When the etch step (*O)2SiF2 + H2O(g) + H2O(g) → (*O)SiF2(OH) + *OH + H2O(g) (H2O breaking the Si-O back bond, with a second H2O as the proton's relay; once the site has reacted with 1 HF) on amorphous SiO2 with 4.1 OH per nm² (at the Si that starts bonded to F at 1.57, F at 1.58, O at 1.60 and O at 1.61 Å, whose 1.61 Å bond breaks, 1.45 nm² cell) is calculated with transition-state theory on RPBE//r2SCAN+rVV10 (remark: r2SCAN+rVV10 missed its lab check on barriers; a higher saddle may lie on the way; one patch of a glass that a learned potential made; one site of one small amorphous model; the surface is metastable, as it has a lower form), the log10 of the forward rate constant (s⁻¹) at 25 °C, starting from the adsorbed reactant is -7.1, the log10 of the forward rate constant (s⁻¹) at 250 °C, starting from the adsorbed reactant is 0.5 and the log10 of the forward rate constant (s⁻¹) at 600 °C, starting from the adsorbed reactant is 4.4.

We ran transition-state theory on r2SCAN+rVV10 on the reaction N-H* + Ti(C5Me5)(OMe)3 → N-Ti(C5Me5)(OMe)2* + MeOH (first ligand exchange) on (0001)-oriented beta-Si3N4 with surface concentrations of 6.0 NH2/nm2 and 6.0 NH/nm2 (1.50 nm² supercell) (remark: this method missed its lab check on barriers) and found that its log_10 k(100 °C) for barrier crossing by the adsorbed reactant (k in s⁻¹) is -4.8, its log_10 k(200 °C) for barrier crossing by the adsorbed reactant (k in s⁻¹) is -1.4, its log_10 k(300 °C) for barrier crossing by the adsorbed reactant (k in s⁻¹) is 0.9 and its log_10 k(400 °C) for barrier crossing by the adsorbed reactant (k in s⁻¹) is 2.5.

We ran transition-state theory on r2SCAN+rVV10 on the etch step (*Ge)2(*GeH)Ge(SH) + HF(g) + HF(g) → (*Ge)(*GeH)GeF(SH) + *GeH + HF(g) (HF breaking the Ge-Ge back bond, with a second HF as the proton's relay) on Ge(100)-(2×1) bearing one H and one SH per dimer, with the SH groups lined up along one side of the row (Ge site with initial Ge–S 2.26 Å and Ge–Ge 2.45/2.46/2.50 Å, 1.28 nm² cell) (remark: this method missed its lab check on barriers) and found that its base-10 logarithm of the forward rate constant in s⁻¹ at 25 °C, with the adsorbed state as the initial state is -10.0, its base-10 logarithm of the forward rate constant in s⁻¹ at 250 °C, with the adsorbed state as the initial state is -0.2 and its base-10 logarithm of the forward rate constant in s⁻¹ at 600 °C, with the adsorbed state as the initial state is 5.0.